First-principles data

Within ωB97X-D3(BJ), gaseous RuF3Cl⁺ (doublet, cation of: chlorotrifluororuthenium) (remark: a ground state's spin is unsure) is found to have a largest F-Ru-F angle of 126 degrees.